DFT results

compound  symmetry  case  theory  remark  result
B5P3AsSb  R3m  -  DFT (PBEsol)  doubtful  mean lattice thermal conductivity at 300 K 155.7 W/(m K); lattice thermal conductivity along the c axis at 300 K 49.22 W/(m K); mean lattice thermal conductivity at 300 K with a single isotope of each element 171.6 W/(m K)
MoN₂  No. 194  under 5 GPa  PET-OMat-S+D3(BJ) (machine-learned potential)  -  mean lattice thermal conductivity at 300 K 172.7 W/(m K); lattice thermal conductivity across the c axis at 300 K 177.3 W/(m K); lattice thermal conductivity along the c axis at 300 K 163.4 W/(m K); mean lattice thermal conductivity at 300 K with a single isotope of each element 271.0 W/(m K)
MgHgTe2  R3m  -  PET-OMat-S (machine-learned potential)  -  mean lattice thermal conductivity at 300 K 2.051 W/(m K); lattice thermal conductivity across the c axis at 300 K 2.222 W/(m K); lattice thermal conductivity along the c axis at 300 K 1.711 W/(m K); mean lattice thermal conductivity at 300 K with a single isotope of each element 2.067 W/(m K)
AlB₂N₃  No. 119  under 3 GPa  PET-MAD-S 1.6 (machine-learned potential)  -  mean lattice thermal conductivity at 300 K 215.2 W/(m K); lattice thermal conductivity across the c axis at 300 K 249.1 W/(m K); mean lattice thermal conductivity at 300 K with a single isotope of each element 231.5 W/(m K)
ordered Sn₀.₂₅Ge₀.₇₅O₂  No. 10  -  PET-MAD-S 1.6 (machine-learned potential)  -  mean lattice thermal conductivity at 300 K 27.14 W/(m K); mean lattice thermal conductivity at 300 K with a single isotope of each element 28.26 W/(m K)
Li₂TiF₆  No. 162  -  r2SCAN meta-GGA  doubtful: two programs disagree under PBEsol  mean lattice thermal conductivity at 300 K 4.604 W/(m K); lattice thermal conductivity across the c axis at 300 K 3.913 W/(m K); lattice thermal conductivity along the c axis at 300 K 5.986 W/(m K); mean lattice thermal conductivity at 300 K with a single isotope of each element 4.620 W/(m K)
PbSn  Pmna  -  r2SCAN meta-GGA  doubtful; metallic, and in good metals electrons carry most of the heat; the lattice part leaves out scattering by electrons, so may be too high  mean lattice thermal conductivity at 300 K 1.175 W/(m K); mean lattice thermal conductivity at 300 K with a single isotope of each element 1.181 W/(m K)
GaAl2P3  P3m1  -1.2% biaxial strain in the (0001) plane  PET-MAD-S 1.6+D3(BJ) (machine-learned potential)  -  mean lattice thermal conductivity at 300 K 55.71 W/(m K); lattice thermal conductivity across the c axis at 300 K 62.72 W/(m K); lattice thermal conductivity along the c axis at 300 K 41.71 W/(m K); mean lattice thermal conductivity at 300 K with a single isotope of each element 57.24 W/(m K)
Hf₂SiS₆  No. 162  -  rev-vdW-DF2  -  mean lattice thermal conductivity at 300 K 4.732 W/(m K); lattice thermal conductivity across the c axis at 300 K 6.323 W/(m K); mean lattice thermal conductivity at 300 K with a single isotope of each element 4.745 W/(m K)
Mg₂NF  No. 141  +2% biaxial strain parallel to (110)  PET-OMat-S (machine-learned potential)  -  mean lattice thermal conductivity at 300 K 10.79 W/(m K); lattice thermal conductivity across the c axis at 300 K 11.99 W/(m K); lattice thermal conductivity along the c axis at 300 K 8.393 W/(m K); mean lattice thermal conductivity at 300 K with a single isotope of each element 10.95 W/(m K)
Ba2CaMg6Sb6  P-31m  -  PET-OMat-S (machine-learned potential)  -  mean lattice thermal conductivity at 300 K 2.283 W/(m K); lattice thermal conductivity across the c axis at 300 K 2.323 W/(m K); lattice thermal conductivity along the c axis at 300 K 2.201 W/(m K); mean lattice thermal conductivity at 300 K with a single isotope of each element 2.302 W/(m K)
AlBAs₂  No. 115  -  PET-OMAD-S (machine-learned potential)  -  mean lattice thermal conductivity at 300 K 38.79 W/(m K); lattice thermal conductivity across the c axis at 300 K 48.39 W/(m K); lattice thermal conductivity along the c axis at 300 K 19.58 W/(m K); mean lattice thermal conductivity at 300 K with a single isotope of each element 39.59 W/(m K)
Mg₆GeO₈  No. 225  -3% biaxial strain parallel to (001)  PET-OMAD-S (machine-learned potential)  -  mean lattice thermal conductivity at 300 K 17.43 W/(m K); lattice thermal conductivity across the c axis at 300 K 18.65 W/(m K); lattice thermal conductivity along the c axis at 300 K 14.97 W/(m K); mean lattice thermal conductivity at 300 K with a single isotope of each element 18.00 W/(m K)
ordered MgSe₀.₅S₀.₅  No. 156  2/2 SL  r2SCAN meta-GGA  -  mean lattice thermal conductivity at 300 K 15.29 W/(m K); lattice thermal conductivity across the c axis at 300 K 18.57 W/(m K); lattice thermal conductivity along the c axis at 300 K 8.716 W/(m K); mean lattice thermal conductivity at 300 K with a single isotope of each element 16.26 W/(m K)
LaYO3  P-3m1  2 + 2 superlattice  r2SCAN meta-GGA  -  mean lattice thermal conductivity at 300 K 2.988 W/(m K); lattice thermal conductivity across the c axis at 300 K 3.036 W/(m K); lattice thermal conductivity along the c axis at 300 K 2.892 W/(m K); mean lattice thermal conductivity at 300 K with a single isotope of each element 2.989 W/(m K)
ordered AlP₀.₅As₀.₅  No. 166  -  r2SCAN meta-GGA  doubtful  mean lattice thermal conductivity at 300 K 43.94 W/(m K); lattice thermal conductivity along the c axis at 300 K 26.73 W/(m K); mean lattice thermal conductivity at 300 K with a single isotope of each element 43.94 W/(m K)